Compound & Symmetry & Case & Functional & Remark & Surface energy [J/m2] \\
\hline
orthorhombic Mg$_{3}$PdAu(110) surface & Cmcm & d$_{slab}$ = 9.0 Å & TM & doubtful: it includes the strain energy of another functional's geometry & 1.33 \\